Simulation summary

Formula & Space group & System & Theory & Remark & Substitutional energy [eV] \\
\hline
Fe11Si5 & Pm-3m & Mo substituting for Fe (next to 3 Fe and 5 Si), 1 in 22 & GGA-PBEsol & - & 1.11 \\
RhCo$_{7}$ & P$\bar{6}$m2, No. 187 & Ir$_{Co}$ center (site 1 of 3), substituted fraction x = 1/21 & optB88-vdW & doubtful: it includes the strain energy of another functional's geometry & 0.04 \\
YSc$_{6}$InN$_{8}$ & C2/m, No. 12 & C$_{N}$ center (next to 4 Sc and 2 Y), substituted fraction x = 1/16 & r2SCAN+rVV10 & - & 4.22 \\
Mg$_{2}$La & P6$_{3}$/mmc, No. 194 & Pb$_{Mg}$ center (site 1 of 2), substituted fraction x = 1/24 & HSE & - & -1.09 \\
CaNb$_{2}$Ru$_{3}$ & P4/mmm, No. 123 & Zr$_{Nb}$ center, substituted fraction x = 1/8 & HSE & - & -0.84 \\
Ca$_{2}$SnO$_{4}$ (calcium orthostannate) & Pbam, No. 55 & Pt$_{Sn}$ center, substituted fraction x = 1/4 & r2SCAN+SOC & doubtful: it includes the strain energy of another functional's geometry & 3.56 \\
6R-tantalum disulfide & R3m, No. 160 & Pt$_{Ta}$ center (site 1 of 2), substituted fraction x = 1/8 & rev-vdW-DF2 & doubtful: it includes the strain energy of another functional's geometry & 3.06 \\
omega-phase titanium & - & Al$_{Ti}$ center (14-fold site), substituted fraction x = 1/36 & r²SCAN & - & -0.92 \\
CsRbAs$_{3}$ & Fmmm, No. 69 & K$_{Cs}$ center, substituted fraction x = 1/6 & MS0 & doubtful: it includes the strain energy of another functional's geometry & 0.25 \\
chalcostibite CuSbS2 & Pnma & Au substituting for Sb, 1 in 8 & optB88-vdW & doubtful: it includes the strain energy of another functional's geometry & 1.02 \\
TiPdGe & P31m & Pt substituting for Ti, 1 in 9 & r²SCAN & - & 1.63 \\
CoNi2Cu2Al5 & P4mm & Zn substituting for Al (next to 6 Al, 4 Co and 4 Cu), 1 in 20 & r²SCAN & doubtful & 0.75 \\
Ga$_{3}$Al$_{4}$As$_{2}$Sb$_{5}$ & P1, No. 1 & In$_{Al}$ center (site 3 of 4), substituted fraction x = 1/8 & r²SCAN & - & 0.26 \\
wurtzite gallium arsenide & P6$_{3}$mc, No. 186 & Mo$_{Ga}$ center, substituted fraction x = 1/18 & SevenNet-l3i5 (machine-learned potential) & - & 2.11 \\
clinopyroxene MgGeO3 & C2/c & Ca substituting for Mg (site 2 of 2), 1 in 8 & MS-B86bl & doubtful: it includes the strain energy of another functional's geometry & -0.60 \\
La$_{2}$Pd$_{3}$ZnSn$_{4}$ & C222, No. 21 & Sb$_{Sn}$ center (site 1 of 3), substituted fraction x = 1/12 & GGA-PBEsol & - & 0.12 \\